DFT results

| formula | symmetry | method | remark | result |
|---|---|---|---|---|
| BaSiO₃(001)/CaMg₂Bi₂(011̄1), coincidence cell 3 | - | r²SCAN+rVV10 with HSE06 band edges | - | valence offset (film less substrate) -3.69 eV; conduction offset (film less substrate) 2.20 eV |
| Bi1 La3 O6 | No. 206 | DFT-r2SCAN | - | density 6.62 g/cm³; energy above competing phases 51 meV/atom; cohesive energy 6.17 eV/atom |
| LaZn(100)/NdScO₃(101) junction | - | r²SCAN+rVV10 | this method failed a lab check: work of separation | work of separation 1.90 J/m² |
| monolayer Mo₀.₅W₀.₅Te₂ stacked on monolayer MoSeTe | - | r²SCAN+rVV10 with HSE06 band edges | this method failed a lab check: barrier for holes | hole barrier from the lower sheet into the upper -0.101 eV |
| LaScO₃/Ba₀.₅Sr₀.₅TiO₃ (substrate: NdScO₃(001)) | - | a dielectric-dependent hybrid with spin–orbit coupling | this method failed a lab check: barrier for electrons | electron barrier from the first layer into the second -2.62 eV |
| Ag(111)/Pt₂Ge(112̄1) junction | - | r²SCAN+rVV10 | - | work of separation 2.44 J/m²; shortest distance across 2.71 Å; contact potential -0.633 eV |
| monoclinic MoO₂(010)/LaSF(001) junction | - | r²SCAN+rVV10 | - | shortest distance across 2.22 Å; interface dipole 1.26 eV |
| Fd-3m Si(100) on I41/amd Mg2NF(001) | - | r²SCAN+rVV10 | - | work of separation 1.28 J/m²; shortest distance across 1.81 Å; interface dipole 2.14 eV |
| I41/amd ZrSiO4(100) on R-3m NaErS2(0001) | - | r²SCAN+rVV10 | - | work of separation 0.343 J/m²; shortest distance across 2.35 Å; interface dipole 0.581 eV |
| TmTl(100)/Ba₄As₂O(001) junction | - | r²SCAN+rVV10 | this method failed a lab check: work of separation | work of separation 0.998 J/m² |
| MgF₂(100)/tetragonal BaTiO₃(100) | - | r²SCAN+rVV10 with HSE06 band edges | - | valence offset (film less substrate) -3.53 eV; conduction offset (film less substrate) 2.81 eV |
| Mo(110)/BaSi₂O₅(100) junction, coincidence cell 2 | - | r²SCAN+rVV10 | this method failed a lab check: work of separation | work of separation 0.473 J/m² |
| NiTi–a-Al₂O₃ interface | - | DFT-r2SCAN | a learned potential made the glass; this method failed a lab check: effective work function on HfO₂ | effective work function 3.85 eV |
| P6/mmm YCo5(11-21) on Fm-3m TaN(100) | - | r²SCAN+rVV10 | - | work of separation 3.25 J/m²; shortest distance across 2.00 Å; contact potential 0.976 eV |
| Ta₃Al₂C(100)/Rb₂PtS₂(001) contact | - | r²SCAN+rVV10 with HSE06 band edges | this method failed a lab check: a barrier's change between two metals on one substrate | electron barrier 0.625 eV; hole barrier 1.78 eV |
| C2/m Ni3Sn4(20-1) on P-3m1 PdTe2(0001) | - | r²SCAN+rVV10 | - | work of separation 1.25 J/m²; shortest distance across 2.52 Å; contact potential -0.458 eV |